H2O on O-precovered W(110) (half monolayer, threefold hollows, 2×1 periodicity), molecular adsorption, coverage 0.88 nm⁻²
functional: rev-vdW-DF2
min. d(O–W), adsorbate O to surface W: 2.31 Å